Q: What does rev-vdW-DF2 give for tris(dimethylamino)silane on bare palladium (111) (molecular adsorption, coverage 0.95 nm⁻²) (remark: partly dissociated, with a bond stretched by over 18%; at best metastable, as a reacted form is lower in r2SCAN+rVV10)?
A: The shortest Si-Pd bond length between adsorbate and surface is 2.32 Å.

Q: What does HSE06 give for Co$_{i}$ in monoclinic Al7 B1 N8 (Cm) (alloy with an ordered atomic arrangement) (remark: a lower state may be missing; less sure for a partly filled d or f shell; the host's gap may be too narrow; this method missed its lab check)?
A: The ε(+2/+1) − E$_{v}$ is 0.81 eV, the E$_{c}$ − ε(+2/+1) is 4.23 eV, the ε(+1/0) − E$_{v}$ is 2.68 eV, the E$_{c}$ − ε(+1/0) is 2.36 eV, the ε(0/−1) − E$_{v}$ is 4.43 eV and the E$_{c}$ − ε(0/−1) is 0.62 eV.